Calculated properties

According to harmonic transition-state theory on r2SCAN+rVV10//rev-vdW-DF2, Mo(OH)Cl4* dissociation to MoOCl4* + H* at the (110) surface of molybdenum (remark: the same calculation in rev-vdW-DF2 missed its lab check on barriers; further bonds break past the saddle) has a decadic logarithm of the forward rate coefficient in s⁻¹ at 200 °C of 5.3, a decadic logarithm of the forward rate coefficient in s⁻¹ at 300 °C of 6.8, a decadic logarithm of the forward rate coefficient in s⁻¹ at 400 °C of 7.8 and a lg(k_rev/s⁻¹) at 300 °C, site-normalised, unit coverages of -4.2.

According to harmonic transition-state theory on optB88-vdW//rev-vdW-DF2, the reaction SiC* → C* + Si* on Ru(10-15) (remark: the same calculation in rev-vdW-DF2 missed its lab check on barriers) has a decadic logarithm of the forward rate coefficient in s⁻¹ at 200 °C of 11.3, a decadic logarithm of the forward rate coefficient in s⁻¹ at 300 °C of 11.6, a decadic logarithm of the forward rate coefficient in s⁻¹ at 400 °C of 11.8 and a lg(k_rev/s⁻¹) at 300 °C, site-normalised, unit coverages of 3.5.